Simulation summary

Ca2La2Ru [P4/mmm] was studied in GGA-PBEsol, where its C33 equals 57.88 GPa, its C44 equals 13.52 GPa, its orientationally averaged unscreened plasma frequency equals 2.762 eV, its ab-plane unscreened plasma frequency equals 2.869 eV, its (ρλ)_avg over directions equals 25.57 10⁻¹⁶ Ω m² and its resistivity–mean free path product in the basal plane equals 23.88 10⁻¹⁶ Ω m².